Computed values

1. AgAlTe₂ (silver aluminium telluride) (I4̄2d), (101) surface: r2SCAN meta-GGA surface energy σ 0.33 J/m²
2. tetragonal zirconia-structured zirconia(001) with a platinum(001) overlayer: r²SCAN+rVV10 interfacial distance 1.81 Å